1. chalcopyrite FeAgSe2 (space group I-42d, no. 122), share: 10: HSE06 with 10% exact exchange HSE06 gap at a Fock exchange fraction of 10% 0.68 eV [observed: band gap 0.23 eV (chalcopyrite)]